Calculated properties

## ordered Ga0.75Al0.25P (space group #121), interstitial Mg atom (Mg(i))
the study of a defect (r2SCAN, against HSE06's band edges) results
mid-gap defect formation energy in the most favourable chemical-potential limit: 2.29 eV
formation energy of the interstitial with the Fermi level at midgap, referenced to the pure element: 1.61 eV

## Cs2MnS2 (space group #72)
r2SCAN meta-GGA results
maximum on-site magnetic moment: 4.11 Bohr magnetons
magnetic polarization J: 0.00 T
min(E_non-FM) − EFM: -148 meV per magnetic atom